Simulation summary

* Ti2MoGe (#123): r²SCAN orbital-resolved DOS at E_F for Ti 3d (eV⁻¹ per Ti atom) 0.62, orbital-resolved DOS at E_F for Mo 4d (eV⁻¹ per Mo atom) 0.29, orbital-resolved DOS at E_F for Ge 4s (eV⁻¹ per Ge atom) 0.014, orbital-resolved DOS at E_F for Ge 4p (eV⁻¹ per Ge atom) 0.19
* Pd5Sb2Se2 (#12): r²SCAN orbital-resolved DOS at E_F for Pd 4d (eV⁻¹ per Pd atom) 0.31, orbital-resolved DOS at E_F for Sb 5s (eV⁻¹ per Sb atom) 0.079, orbital-resolved DOS at E_F for Sb 5p (eV⁻¹ per Sb atom) 0.46, orbital-resolved DOS at E_F for Se 4p (eV⁻¹ per Se atom) 0.43
* Sc2Rh (#70): r²SCAN orbital-resolved DOS at E_F for Sc 3d (eV⁻¹ per Sc atom) 0.83, orbital-resolved DOS at E_F for Rh 4d (eV⁻¹ per Rh atom) 0.18
* Sc3CuZn2 (Cmmm): r²SCAN orbital-resolved DOS at E_F for Sc 3d (eV⁻¹ per Sc atom) 1.03, orbital-resolved DOS at E_F for Cu 3d (eV⁻¹ per Cu atom) 0.11, orbital-resolved DOS at E_F for Zn 3d (eV⁻¹ per Zn atom) 0.019
* SrAgAl (P21/c): r²SCAN orbital-resolved DOS at E_F for Sr 4d (eV⁻¹ per Sr atom) 0.45, orbital-resolved DOS at E_F for Ag 4d (eV⁻¹ per Ag atom) 0.055, orbital-resolved DOS at E_F for Al 3p (eV⁻¹ per Al atom) 0.62
* Sc5IrBi2 (#62): r²SCAN orbital-resolved DOS at E_F for Sc 3d (eV⁻¹ per Sc atom) 0.78, orbital-resolved DOS at E_F for Ir 5d (eV⁻¹ per Ir atom) 0.11, orbital-resolved DOS at E_F for Bi 6s (eV⁻¹ per Bi atom) 0.007, orbital-resolved DOS at E_F for Bi 6p (eV⁻¹ per Bi atom) 0.091
* La2PS (Pmmn): r2SCAN+rVV10 orbital-resolved DOS at E_F for La 5d (eV⁻¹ per La atom) 0.52, orbital-resolved DOS at E_F for La 4f (eV⁻¹ per La atom) 0.096, orbital-resolved DOS at E_F for P 3p (eV⁻¹ per P atom) 0.079, orbital-resolved DOS at E_F for S 3p (eV⁻¹ per S atom) 0.048
* Sr2Pd4ZnGe3 (P-4m2): r²SCAN orbital-resolved DOS at E_F for Sr 4d (eV⁻¹ per Sr atom) 0.48, orbital-resolved DOS at E_F for Pd 4d (eV⁻¹ per Pd atom) 0.30, orbital-resolved DOS at E_F for Zn 3d (eV⁻¹ per Zn atom) 0.009, orbital-resolved DOS at E_F for Ge 4s (eV⁻¹ per Ge atom) 0.050, orbital-resolved DOS at E_F for Ge 4p (eV⁻¹ per Ge atom) 0.72
* Y4SbTe3 (#139): r2SCAN+rVV10 orbital-resolved DOS at E_F for Y 4d (eV⁻¹ per Y atom) 0.82, orbital-resolved DOS at E_F for Sb 5s (eV⁻¹ per Sb atom) 0.005, orbital-resolved DOS at E_F for Sb 5p (eV⁻¹ per Sb atom) 0.095, orbital-resolved DOS at E_F for Te 5s (eV⁻¹ per Te atom) 0.007, orbital-resolved DOS at E_F for Te 5p (eV⁻¹ per Te atom) 0.075
* Mg3AlSn2 (#65): r²SCAN orbital-resolved DOS at E_F for Al 3p (eV⁻¹ per Al atom) 0.33, orbital-resolved DOS at E_F for Sn 5s (eV⁻¹ per Sn atom) 0.071, orbital-resolved DOS at E_F for Sn 5p (eV⁻¹ per Sn atom) 0.44
* Mg4IrCu2 (R-3m): r²SCAN orbital-resolved DOS at E_F for Ir 5d (eV⁻¹ per Ir atom) 0.48, orbital-resolved DOS at E_F for Cu 3d (eV⁻¹ per Cu atom) 0.047
* ZnInBi (F-43m): r2SCAN+rVV10 orbital-resolved DOS at E_F for Zn 3d (eV⁻¹ per Zn atom) 0.003, orbital-resolved DOS at E_F for In 5s (eV⁻¹ per In atom) 0.062, orbital-resolved DOS at E_F for In 5p (eV⁻¹ per In atom) 0.094, orbital-resolved DOS at E_F for Bi 6s (eV⁻¹ per Bi atom) 0.015, orbital-resolved DOS at E_F for Bi 6p (eV⁻¹ per Bi atom) 0.14
* Hf3MoAl8 (#160): r²SCAN orbital-resolved DOS at E_F for Hf 5d (eV⁻¹ per Hf atom) 0.70, orbital-resolved DOS at E_F for Mo 4d (eV⁻¹ per Mo atom) 1.02, orbital-resolved DOS at E_F for Al 3p (eV⁻¹ per Al atom) 0.11
* Ti4GeBi2 (#140): r²SCAN orbital-resolved DOS at E_F for Ti 3d (eV⁻¹ per Ti atom) 1.35, orbital-resolved DOS at E_F for Ge 4s (eV⁻¹ per Ge atom) 0.007, orbital-resolved DOS at E_F for Ge 4p (eV⁻¹ per Ge atom) 0.054, orbital-resolved DOS at E_F for Bi 6s (eV⁻¹ per Bi atom) 0.008, orbital-resolved DOS at E_F for Bi 6p (eV⁻¹ per Bi atom) 0.19
* Pd3Au2Ge (#65): r²SCAN orbital-resolved DOS at E_F for Pd 4d (eV⁻¹ per Pd atom) 0.28, orbital-resolved DOS at E_F for Au 5d (eV⁻¹ per Au atom) 0.10, orbital-resolved DOS at E_F for Ge 4s (eV⁻¹ per Ge atom) 0.10, orbital-resolved DOS at E_F for Ge 4p (eV⁻¹ per Ge atom) 0.41
* Ba3Ag9Zn2 (#71): r²SCAN orbital-resolved DOS at E_F for Ba 5d (eV⁻¹ per Ba atom) 0.62, orbital-resolved DOS at E_F for Ag 4d (eV⁻¹ per Ag atom) 0.029, orbital-resolved DOS at E_F for Zn 3d (eV⁻¹ per Zn atom) 0.004